* gas-phase dissociative electron attachment e⁻ + Mo(dmae)2 → Mo(dmae)⁻ (rearranged) + dmae, dmae: 2-dimethylaminoethoxo: r2SCAN-D4//ωB97X-D3(BJ) (remark: not checked against measurements; a ground state's spin is unsure) 0 K thermochemical threshold energy 4.40 eV
* third transition state in the aqueous cleavage of the Ta-O bond of TaO(OH)2-OTaO(OH)2 (a cluster model of Ta2O5) by NH2OH (by its O), 3 further explicit waters, etchant at 1 mol/L, a path on which the metal first binds the new group; at this point: Ta-O breaks: B3LYP-D4/C-PCM distance between the central Ta and the leaving O 3.188 Å, imaginary frequency magnitude 70 cm⁻¹